DFT results

Within DFT (r2SCAN), LuBiO2 in R-3m (remark: may be too low, without LO-TO splitting) is found to have an ω<sub>max</sub> of 567 cm^-1.